First-principles data

1. Co3CuAl3 (R3m), +3% uniaxial strain along [0001]: LDA theoretical band gap 0.00 eV
2. InGaAlSb3 (Cm): HSE06 (remark: doubtful: the k-mesh, or the interpolation on it, may be too coarse) theoretical band gap 1.03 eV
3. Sc4S3 (Cmmm): r²SCAN theoretical band gap 0.00 eV
4. Al3BAs3Sb (Amm2), at the lattice parameters of Al3BP3Sb: HSE06 theoretical band gap 1.26 eV
5. Bi4InSe7 (P-3m1), under biaxial strain of +2% in the (0001) plane: r2SCAN+D3(BJ) theoretical band gap 0.00 eV
6. CrLiCs2H6 (P-3m1): LDA theoretical band gap 2.03 eV
7. In4Al2P5As (P3m1): GW (G0W0@r2SCAN) theoretical band gap 1.57 eV
8. FeOI (P2/c): B1WC (remark: doubtful) theoretical band gap 1.19 eV
9. Co6ZrSi4 (P-6m2): LDA theoretical band gap 0.00 eV
10. Ni2CuTi5 (Imm2): HSE06 theoretical band gap 0.00 eV
11. Ni4Co5Rh (P3m1), under biaxial strain of -2.25% in the (0001) plane: r²SCAN theoretical band gap 0.00 eV
12. Sn3Al3Rh4Ir2 (Pmmm): AM05 theoretical band gap 0.00 eV
13. PbGe2Br6 (C2/m): GLLB-SC (remark: doubtful: the cells may differ in a second way, such as a distortion that only some of them made, so their differences needn't come from the stated change) theoretical band gap 5.28 eV
14. TaNaO3 (Fd-3m): HSE06@PBE theoretical band gap 4.26 eV; vs experiment: TaNaO3 (orthorhombic, Pnma): band gap = 4.1 eV (direct)
15. Mg2SiO4 (P-3m1), [1-100] axis strained by -2.25%, remaining dimensions unchanged: HSE06 theoretical band gap 6.78 eV; vs experiment: unstrained Mg2SiO4 (forsterite, Pnma): band gap = 8.8 eV
16. Mo3Se4Te2 (P3m1), P = 4 GPa: r2SCANh theoretical band gap 0.93 eV
17. PtCo3Fe (P21/m), under biaxial strain of +1.5% in the (001) plane: HSE06 theoretical band gap 0.00 eV
18. Sn2La2O5Se2 (I4/mmm): HSE06 theoretical band gap 0.77 eV
19. IrLi2AgH6 (P-3m1), under biaxial strain of -0.5% in the (0001) plane: TASK theoretical band gap 3.18 eV
20. Hg3SnS4 (I-42m): HSE06 theoretical band gap 1.17 eV
21. Ga3AlNSb3 (R3m): HSE06 theoretical band gap 0.00 eV
22. Sn2GeC5 (Imm2): PBEsol theoretical band gap 0.00 eV
23. B-Ta2O5, under biaxial strain of +0.5% in the (001) plane: r²SCAN theoretical band gap 3.58 eV; vs experiment: Ta2O5 (phase not stated): band gap = 4.0 eV (n-type)
24. W4SiC (P4/mcc): PBEsol theoretical band gap 0.00 eV